monoclinic Lu2C3N6 in C2/m, lattice parameters set to Y2C3N6 values | mTASK | computed min. direct gap 4.526 eV
rhombohedral Ir4As4Te3Se in R3 | DFT-HSE06 | computed min. direct gap 2.168 eV | harmonic average of the effective mass of holes over crystal directions 0.311 m₀
tetragonal OsNaCsO4 in I-4, -1% [001] uniaxial strain | DFT-PBEsol | atomic volume 22.9 Å3/atom
orthorhombic Pd2Mo2GeSi in Pmc21 | DFT-PBEsol | Debye characteristic temperature from elastic data 378.4 K